Computed values

Mg/V co-doped zinc-blende AlN (8.33% Mg and 4.17% V, as fractions of cation sites), zero external stress, random alloy modelled by one Al<sub>42</sub>Mg<sub>4</sub>V<sub>2</sub>N<sub>48</sub> SQS
functional: HSE06 on r²SCAN+rVV10 geometries
remark: not checked against measurements
energy difference from the wurtzite phase, E − E<sub>wurtzite</sub>: 96.1 meV per formula unit